{"compound": "Pd₄BaB", "space_group": "Pnma, No. 62", "system": "H interstitial defect", "method": "MS2", "change in the cell's net magnetic moment due to a single hydrogen interstitial [μ_B]": 0.00}
{"compound": "In₄PtSr", "space_group": "Cmcm, No. 63", "system": "H interstitial defect", "method": "r2SCAN", "change in the cell's net magnetic moment due to a single hydrogen interstitial [μ_B]": 0.00}
{"compound": "V₃TiC", "space_group": "Pnma, No. 62", "system": "H interstitial defect", "method": "r2SCAN", "change in the cell's net magnetic moment due to a single hydrogen interstitial [μ_B]": 0.00}
{"compound": "ZrPd3Si3", "space_group": "Cmcm", "system": "interstitial H", "method": "r2SCAN", "change in the cell's net magnetic moment due to a single hydrogen interstitial [μ_B]": 0.00}
{"compound": "Ga₈CoSc₂", "space_group": "P4/mmm, No. 123", "system": "H interstitial defect", "method": "r2SCAN", "change in the cell's net magnetic moment due to a single hydrogen interstitial [μ_B]": 0.00}
{"compound": "Ga₈CoHo₂", "space_group": "P4/mmm, No. 123", "system": "H interstitial defect", "method": "r2SCAN", "remark": "4f moments left out", "change in the cell's net magnetic moment due to a single hydrogen interstitial [μ_B]": 0.00}
{"compound": "Ni₅SrAs₃", "space_group": "Cmcm, No. 63", "system": "H interstitial defect", "method": "r2SCAN", "change in the cell's net magnetic moment due to a single hydrogen interstitial [μ_B]": 0.00}
{"compound": "MoWNb₂", "space_group": "Immm, No. 71", "system": "H interstitial defect", "method": "revTPSS", "change in the cell's net magnetic moment due to a single hydrogen interstitial [μ_B]": 0.00}